Crystal & Symmetry & System & Method & Remark & Result \\
\hline
Si(100)-(2×1)-H with singly H-terminated dimer atoms & - & reaction Si-H* + B2H6 → Si-B2H5* + H2 (ligand exchange on a hydrogen-ended surface), 1.18 nm² cell & HSE06-D3(BJ)//r²SCAN+rVV10 & not checked against measurements & reactant adsorption energy (negative if bound) -0.26 eV \\
surface-bound Br atom on Al-terminated Al₃Ti(110) & - & - & r²SCAN+rVV10//rev-vdW-DF2 & the same calculation in rev-vdW-DF2 missed its lab check & surface binding energy of the adsorbate, E_b (negative if bound) -3.28 eV; formation energy (reference species: HBr(g), H₂(g)) -1.59 eV \\
pristine α-Al₂O₃(0001) & - & surface Al atom (bonded to 3 O, and to O of the adsorbate; 0.3 Å above the adsorbate-free surface's top heavy atom) beside intact adsorbed CO2, coverage 0.73 per nm² & r²SCAN on r²SCAN+rVV10 geometries & - & initial-state Bader charge of Al (no core hole) 2.48 e; net Bader charge of the core-ionized aluminum atom, core-hole charge included 2.94 e \\
single O₂ molecule in an interstitial position in amorphous 2:1 In-Ga oxide & - & at a site beside a void where it rests at charge 0 as a triplet O2 molecule, with O bonded to Ga at 2.33 Å, and O bonded to In at 2.41 Å, Fermi level at the conduction band minimum, against O2 gas & HISS & a learned potential made the glass; not checked against measurements, and a related check on crystals missed; without dispersion; one site in one model; includes a lasting rearrangement of the glass & E_f (q = -2) -0.49 eV \\
a-InGaZnO (In:Ga:Zn = 2:1:3) & - & O atom (bonded to 3 In; to 4 In without the defect; 3.79 Å from the defect) at interstitial H (charge -1; as a hydroxyl; nearest metals Ga at 2.4 Å, Zn at 2.5 Å, Zn at 2.5 Å, In at 2.5 Å and Zn at 2.6 Å) & DFT-r2SCAN & not checked against measurements; a learned potential made the glass; it may ionize in a larger cell; metals trap two of the electrons, and in HSE06 such forms are almost never as stable as charge +1; includes a lasting rearrangement of the glass; without the cell's charged background, about 0.2 eV higher per unit of positive charge; with the core hole its sign may differ & initial-state oxygen 1s core-electron binding energy minus its mean value in the film without defects -0.21 eV; defect-induced initial-state shift in the O 1s binding energy of the same atom -0.38 eV \\
the reaction CH3C(CH2)(CH3)N* → CH3C(CH3)N* + CH2* on Al-terminated Al3Ta(110) & - & - & rev-vdW-DF2 & not checked against measurements & reaction energy with each species adsorbed separately 0.12 eV \\
product complex for the gas-phase silylation reaction TaCl₅ + Si₂Cl₆ → Ta(SiCl₃)Cl₄ + SiCl₄ & - & singlet & PW6B95-D3(BJ)//ωB97X-D3(BJ) & not checked against measurements & enthalpy at 298 K with respect to the infinitely separated reactants 1.8 kJ mol⁻¹ \\
uncovered (110) face of tungsten & - & C atom (bonded to 3 H and N; one of 3 alike) of intact adsorbed NMe3, coverage 0.88 per nm² & r²SCAN+rVV10 & - & d_min(C–H) 1.09 Å; longest C–H bond length 1.10 Å; r(C-N) 1.48 Å; z − z(top heavy atom of the adsorbate-free surface) 3.0 Å \\
monoclinic HfO₂ & P2₁/c & substitutional phosphorus impurity at the hafnium site (P_Hf), charge +1, P relaxed off the site, no free-carrier scattering, 1e20 defects/cm³ & PBEsol (partly with r²SCAN force constants) + T-matrix and Boltzmann transport & the same calculation in r2SCAN missed its lab check on dopants that give free carriers; the defect's scattering is probably a little low; the host's anharmonic force constants fit less well than usual & average inverse relaxation time for phonon-defect scattering at 1.5 THz (force-constant change ΔK only) 26 ns⁻¹; average inverse relaxation time for phonon-defect scattering at 2 THz (force-constant change ΔK only) 100 ns⁻¹; average inverse relaxation time for phonon-defect scattering at 3 THz (force-constant change ΔK only) 120 ns⁻¹; average inverse relaxation time for phonon-defect scattering at 4 THz (force-constant change ΔK only) 120 ns⁻¹; average inverse relaxation time for phonon-defect scattering at 6 THz (force-constant change ΔK only) 130 ns⁻¹; average inverse relaxation time for phonon-defect scattering at 8 THz (force-constant change ΔK only) 170 ns⁻¹ \\
amorphous Si3N4 with 4.3 NH2 and 4.3 NH per nm² & - & reaction N-H* + Mo(MeCp)(CO)2(NO) → N-Mo(CO)2(NO)* + MeCpH (Mo(MeCp)(CO)2(NO) = dicarbonyl(methylcyclopentadienyl)(nitrosyl)molybdenum) at a full inhibitor layer of acetic acid (bound by AcOH + NH2* → C2H3O2* + NH3; 4.3 per nm²), 1.16 nm² cell & r²SCAN+rVV10 & not checked against measurements; its edge-sharing tetrahedra may be unusually reactive; one patch of a glass that a learned potential made; the slab has a lower form & transition-state level, with the zero of energy at the separated reactants 1.81 eV; E_TS − E_IS, with the adsorbed state as initial state (IS) 2.69 eV; transition-state destabilization by the inhibitor (positive if raised), inhibited minus uninhibited surface at their respective best sites 1.18 eV; energy change of reaction from isolated reactants to adsorbed products 0.37 eV; energy of the separated products relative to the separated reactants 1.32 eV \\
SiH adsorbed on the (10-12) facet of NbSi₂ with Si as the terminating layer & - & - & rev-vdW-DF2 & - & shortest adsorbate-surface Si-Si bond length 2.42 Å; minimum bond length from adsorbed-species silicon to surface niobium 2.69 Å; d(Si–H) in the adsorbate 1.50 Å \\
amorphous TiO₂ surface with an OH density of 4.1 nm⁻² & - & reaction O-H* + SiMe2(NMe2)2 → O-SiMe2(NMe2)* + HNMe2 (SiMe2(NMe2)2 = bis(dimethylamino)dimethylsilane), 1.46 nm² cell, gas at 10 Pa & transition-state theory on HSE06-D3(BJ)//r²SCAN+rVV10 & not checked against measurements; one patch of a glass that a learned potential made & k_B T² d ln k_des/dT for the gaseous product at 250 °C 0.61 eV; decadic logarithm of the rate constant for release of the gaseous product from the surface in s⁻¹ at 250 °C 10.0 \\
lanthanum-doped tetragonal HfO₂ (space group P42/nmc) with La on 6.25% of its cation sites and compensating vacancies on 1.56% of its O sites & - & clamped to the polar phase's (001) plane at -2% biaxial strain, in its own lowest orientation, one quasi-random Hf30La2O63 cell & r²SCAN+rVV10 & the tetragonal cell is distorted, and is tetragonal only on average & theoretical density 10.340 g/cm³; effective polar phonon frequency 245 cm-1 \\
AlN (aluminum nitride) & P6₃mc & ordered Mn-for-Al substitution (1 per 8 Al sites), wurtzite structure, neutral Al7MnN8 cell of symmetry P3m1, in shear on (10-10) along [-12-10], other stresses relaxed & DFT-r2SCAN & - & μ_tot per 16-atom cell (shear strain γ = 17.5%) 4 Bohr magnetons; μ_tot per 16-atom cell (shear strain γ = 21%) 4 Bohr magnetons; μ_tot per 16-atom cell (shear strain γ = 21.9%) 4 Bohr magnetons; μ_tot per 16-atom cell (shear strain γ = 22.8%) 4 Bohr magnetons; μ_tot per 16-atom cell (shear strain γ = 24.5%) 4 Bohr magnetons \\
RhF* → Rh* + F* on B-precovered Rh(111) (23.8 B/nm²) & - & 1.01 nm² cell & harmonic transition-state theory on RPBE//rev-vdW-DF2 & the surface itself rearranges; a bond is so stretched that an adsorbate may be little more than its pieces; the layer rearranges into a lower form than its reference; the layer has a lower arrangement that the search missed; the saddle has no imaginary mode on a rigid slab; counts from the reactant's rearranged layer & decadic logarithm of the forward rate coefficient in s⁻¹ at 200 °C 11.8; decadic logarithm of the forward rate coefficient in s⁻¹ at 300 °C 11.9; decadic logarithm of the forward rate coefficient in s⁻¹ at 400 °C 12.0 \\
pair of neutral P and Mo atoms in vacuum & - & lowest electronic state found, spin-unrestricted & scalar-relativistic r²SCAN & - & net unpaired electron count at an internuclear distance of 0.5 Å 1; net unpaired electron count at an internuclear distance of 0.6 Å 1; net unpaired electron count at an internuclear distance of 0.7 Å 1; net unpaired electron count at an internuclear distance of 0.8 Å 1; net unpaired electron count at an internuclear distance of 0.9 Å 1; net unpaired electron count at an internuclear distance of 1 Å 1 \\